Computed values

| Formula | Case | Theory | Remark | Passivation reaction energy (negative if exothermic) exchanging atoms with Cl2 molecules and O2 molecules (Fermi level at mid-gap of monolayer MoS2) [eV] |
|---|---|---|---|---|
| O dangling bond (backed by two Al) with Cl in place of the O near the interface of amorphous Al2O3 on monolayer MoS2 | depth in a-Al2O3 = 2.0 Å, relative to interface 2 | HSE06+D3(BJ) | one site in one model; not checked against measurements | -0.73 |